Simulation summary

## BiMg2MnO6 (P1)
r²SCAN+U results
V/N: 11.2 A^3/atom